DFT results

| Crystal | Symmetry | System | Theory | Remark | Result |
|---|---|---|---|---|---|
| wurtzite AlN | P6$_{3}$mc | pair made of zinc incorporated on the aluminum sublattice and an aluminum vacancy, total spin moment of 3 μB in the +1 charge state and 2 μB in the 0 charge state | r2SCAN | the same atoms are lower as another defect; the spin is unsure; may be a broken-symmetry spin state; such energies were too low in their lab check | vertical PL energy, conduction band electron captured by the defect at q = +1 4.31 eV; vertical optical ionization energy, hole to the valence band, initial charge state +1 0.60 eV |
| InGaZnO$_{4}$ (indium gallium zinc oxide) | P2/m | pair made of fluorine incorporated on the oxygen sublattice and interstitial fluorine, cations ordered, O site, first shell of 2 Ga + 2 Zn with mean distance 1.99 Å, m$_{tot}$ = 2 μB at q = +2 and 1 μB at q = +1, metastable (not lowest-energy) state at q = +1 | HISS | such barriers missed their lab check, and real ones can be far lower | ΔE$_{b}$ for hole capture, q = +1 (classical, from potential energy curves along the configuration coordinate) 0.10 eV |
| zinc-blende InP | - | silicon incorporated on the phosphorus sublattice, charge 0, spin 1/2, about Cs symmetry, nucleus: In with 4 P at 2.56 to 2.57 Å, 6.47 Å from the atom with the most spin, mean of 2 alike | HSE06 | sensitive to the k-mesh; the isotropic part lacks core polarization | smallest-magnitude principal value of the ¹¹⁵In hyperfine tensor -11.4 MHz; intermediate-magnitude principal value of the ¹¹⁵In hyperfine tensor -33.2 MHz; largest-magnitude principal component of the indium-115 hyperfine interaction -33.8 MHz |
| α-quartz SiO$_{2}$ | P3$_{2}$21 | pair made of fluorine incorporated on the oxygen sublattice and hafnium incorporated on the silicon sublattice, minimum-energy configuration at every charge state | r2SCAN | not checked against measurements | ΔV$_{rel}$ (q = -1, E$_{F}$ = E$_{V}$) 30.1 Å^3; ΔV$_{rel}$ (q = -1, E$_{F}$ = E$_{C}$) 15.1 Å^3; sensitivity of the defect formation energy to biaxial tensile strain in the (001) plane, charge state -1, electron chemical potential at the VBM -138 meV/%; strain derivative of the defect formation energy for uniaxial stress along [100] (tensile strain positive), charge state -1, E$_{F}$ at the VBM, minimum over defect orientations -110 meV/%; max ∂E$_{form}$/∂ε for [100] uniaxial stress, tension positive, maximum taken over orientations, charge state q = -1, ε$_{F}$ = VBM -1 meV/% |
| wurtzite GaN | - | gold incorporated on the gallium sublattice, charge 0, spin 1, about Cs symmetry, nucleus: Ga with 4 N at 1.93 to 1.95 Å, 3.32 Å from the atom with the most spin, mean of 2 alike | HSE06 | the ground state is unsure; the sign means little, as η is near 1 | nuclear quadrupole coupling constant (NQCC) of gallium-69 5.43 MHz; EFG asymmetry parameter η 0.96 |
| Aurivillius-phase SrBi$_{2}$Ta$_{2}$O$_{9}$ | Cmc2$_{1}$ | magnesium incorporated on the bismuth sublattice, under the most favourable growth conditions for the dopant, Δμ_Mg = -4.87 eV and Δμ_Bi = -1.73 eV relative to the elemental phases | r²SCAN with HSE06 band edges | not checked against measurements | E$_{f}$(q = +1, E$_{F}$ = E$_{VBM}$) 1.16 eV; E$_{f}$(q = -1, E$_{F}$ = E$_{VBM}$) 3.17 eV; formation energy ΔE$_{f}$ with the Fermi level at the center of the bandgap 1.29 eV |
| the reaction SiClI2* → SiClI* + I* on Mo/Si-terminated tetragonal MoSi2(110) | - | - | harmonic transition-state theory on optB88-vdW//rev-vdW-DF2 | the same calculation in rev-vdW-DF2 missed its lab check on barriers; further bonds break past the saddle | log10 of the reverse rate constant in s⁻¹ at 300 °C, per site at unit coverages 10.4 |
| IrSi (iridium silicide) | Pnma | germanium incorporated on the iridium sublattice | r2SCAN | not checked against measurements | solution energy of Ge relative to bulk Ge and bulk Ir 2.19 eV |
| Al(N(CH3)2)(iPr-amd) adsorbed on Al/Cu-terminated θ-CuAl2(101) | - | iPr-amd: N,N'-diisopropylacetamidinate | rev-vdW-DF2 | - | longest carbon-nitrogen bond length in the adsorbate 1.48 angstrom |
| a single Sn adatom on TiN(111), with a full layer of O in the places of the next N | - | - | r²SCAN+rVV10 | an idealized termination | shortest distance to an O atom at the transition state of the lowest-barrier hop 2.09 angstrom; adatom z coordinate at the saddle point of the easiest hop, with the clean surface's topmost atom at z = 0 1.68 angstrom; Bader charge at the transition state for the most favourable hop 1.40 e; magnitude of the Hirshfeld atomic spin population N↑ − N↓ of the adatom at the easiest hop's saddle point 0.00 μ_B |
| MoS$_{2}$ (molybdenum sulfide) | - | S primary knock-on atom (PKA), 2H, 3-fold Mo-coordinated PKA, 150 atoms, T = 0 K, r2SCAN+rVV10 lattice constants, PKA direction [0.8 -1 0.2 -0.14] at 60° to a bond, impact parameter 1.4 Å on the S atom 2.8 Å ahead, one run, E$_{PKA}$ = 13.1 eV | r²SCAN molecular dynamics | - | number of Mo lattice sites left unoccupied 0.00; number of S lattice sites left unoccupied 1; number of surviving interstitials, off-site atoms and antisites 1; number of same-species replacements 0.00; distance between the initial and final positions of the primary knock-on atom (PKA) 5.0 angstrom |
| B4 ZnO | - | pair made of gallium incorporated on the zinc sublattice and sodium incorporated on the zinc sublattice, charge 0, C1 symmetry, atom: the defect's Na, with 4 O as neighbours | r2SCAN | the defect has a further local mode, which wasn't calculated | largest principal self-force constant with all other atoms frozen 7.57 eV/Å²; intermediate principal value of the onsite force-constant tensor Φ$_{ii}$ (all other atoms clamped) 6.70 eV/Å²; on-site force constant along the softest direction (all other atoms fixed) 6.04 eV/Å² |
| Rh | Fm-3m | dissolved Sc | optB86b-vdW on r²SCAN geometries | the same calculation in r2SCAN missed its lab check on differences between solutes | equilibrium activation enthalpy of vacancy-assisted diffusion, with its most stable site as the zero of energy 3.71 eV |
| In and Gd co-doped wurtzite AlN (16.7% and 16.7% of cation sites, respectively) | - | σ = 0, Al$_{32}$In$_{8}$Gd$_{8}$N$_{48}$ SQS (one configuration), homogeneous P reversal, wurtzite → h-BN-like → inverted wurtzite | r2SCAN | not checked against measurements | polarisation switching barrier 291.1 meV per formula unit; ΔE between final and initial polarization states, E$_{final}$ − E$_{initial}$, with dopants kept on their original sites 0.0 meV per formula unit; ½ΔP on switching, c-axis component 117.1 μC cm⁻² |
| β-phase Si$_{3}$N$_{4}$ (0001) surface with areal densities of 6.0 NH$_{2}$/nm² and 6.0 NH/nm² | - | band of the symmetric Si-O stretch of O bonded to C and Si (mixed with the Si-C stretch of CH2 bonded to C and Si; skeletal bend at Si bonded to C, N and two O; the higher in wavenumber of 2 such; one mode per cell) at the reacting site after the step N-H* + Si(nPr)(OMe)3 → N-Si(nPr)(OMe)2* + MeOH, lateral cell size 1.5 nm² | rev-vdW-DF2 | not checked against measurements; the product may have lower forms | infrared intensity per cell for polarization perpendicular to the surface 3.8 km/mol |
| 4H polytype of SiC (P6₃mc) with zinc substituted for 2.78% of its carbon atoms (1.3×10²¹ dopants per cm³) | - | neutral dopant superlattice, h site with 4 Si nearest neighbors, lattice fixed at the undoped r2SCAN value, 3m site | r2SCAN | not checked against measurements; another form is close in energy, and other methods may prefer it | mean NN distance d$_{NN}$ of Zn 2.150 angstrom; shortest distance from Zn to an atom in its first coordination shell 2.117 angstrom; longest Zn nearest-neighbor bond length 2.161 angstrom; off-site displacement of the zinc atom 0.08 angstrom; ⟨d$_{NN}$⟩ of the replaced atom in the pure host 1.886 angstrom; average linear lattice strain if the cell were allowed to relax 0.679 % |
| Ge in place of one Ti atom 0.6 Å below the Si/Ti-terminated C54-TiSi2(131) surface | - | axes a < b < c, Ge relaxes off the site | BEEF-vdW on rescaled rev-vdW-DF2 geometries | the same calculation in rev-vdW-DF2 missed its lab check on pure metals | substitutional formation energy E$_{form}$ (Ge supplied by solid germanium, Ti removed to solid titanium) 2.61 eV; segregation energy E$_{seg}$ with respect to the same type of site at a depth of 4.6 Å (negative if this site is favoured) -1.45 eV |
| bare Co(0001) | - | surface Co atom (bonded to 9 Co, and to Si of the adsorbate; level with the adsorbate-free surface's top heavy atom; one of 3 alike) beside the adsorbed product of the step SiHMe3 → SiMe3* + H*, coverage 1.19 per nm² | r²SCAN on r²SCAN+rVV10 geometries | the product may have lower forms | atoms-in-molecules (AIM) charge on Co in the ground state -0.02 e; atoms-in-molecules (AIM) charge on Co with the core vacancy present and its charge counted -0.11 e; Co atomic spin moment (ground state) 1.78 μ_B; local spin magnetic moment on Co in the core-hole state 0.46 μ_B |
| hexagonal BN | - | pair made of magnesium incorporated on the boron sublattice and interstitial hydrogen, at the measured lattice, charge +1, spin 1/2, about C1 symmetry, nucleus: H with 1 N at 1.02 Å and 1 Mg at 2.12 Å, part of the defect, 2.28 Å from the atom with the most spin | DD-PBE0 on HSE06 geometries | - | isotropic hyperfine constant a of the ¹H nucleus 2.45 MHz; ¹H dipolar hyperfine coupling T (A∥ = a$_{iso}$ + 2T) 4.59 MHz; spin density integrated over the atom's Voronoi cell 0.009 electrons |
| bixbyite In$_{2}$O$_{3}$ | Ia$\bar{3}$ | osmium incorporated on the indium sublattice, 6-fold O-coordinated In site, mean distance 2.19 Å, total magnetic moment 2 μB for q = +3 and 3 μB for q = +2, metastable configuration for q = +2 | r²SCAN + one-dimensional multiphonon theory with HSE06 coupling | from an extrapolated curve; other routes probably dominate; such values missed their lab check badly, and real capture can be far faster | direct NMP electron capture cross section, 300 K, charge state +3 3.8e-18 cm² |
| B1-phase AlN with Ga occupying 8.33% and La occupying 8.33% of cation sites | - | σ = 0, single SQS configuration, Al$_{40}$Ga$_{4}$La$_{4}$N$_{48}$ | PBEsol | not checked against measurements | a lattice parameter 4.210 angstrom |
| alpha-quartz GeO$_{2}$ | - | magnesium incorporated on the germanium sublattice, charge -1, spin 1/2, about C2 symmetry, nucleus: Mg with 4 O at 1.87 to 1.97 Å, part of the defect, 1.96 Å from the atom with the most spin | PBEsol on HSE06 geometries | the isotropic part lacks core polarization | ²⁵Mg Fermi contact term a$_{iso}$ 3.91 MHz; ²⁵Mg axial hyperfine parameter b (A∥ = a + 2b) 0.12 MHz |
| Hf$_{0.5}$Zr$_{0.5}$O$_{2}$ in the polar orthorhombic Pca2_1 phase | - | (011) layer under equibiaxial strain of 0%, one Hf$_{16}$Zr$_{16}$O$_{64}$ special quasi-random cell, domain-wall-free switching with interchange of spacer and polar sublayers | LDA | the same calculation in r2SCAN+rVV10 missed its lab check; real films switch at far lower fields | intrinsic coercive field from the maximum slope of the switching path, forward 14.5 MV/cm; ideal coercive field from the steepest point of the switching energy profile, backward 14.5 MV/cm |
| zinc adatom on osmium (0001) | - | - | r²SCAN+rVV10 | - | adatom–Os bond length (shortest) at the most stable site 2.55 angstrom; adsorption height at the most stable site, measured from the clean surface's topmost atom 1.97 angstrom; QTAIM (Bader) charge at the minimum-energy site 0.32 e; absolute value of the Hirshfeld-projected spin moment on the adatom, most stable site 0.00 μ_B; E(hcp) − E(fcc) -0.047 eV |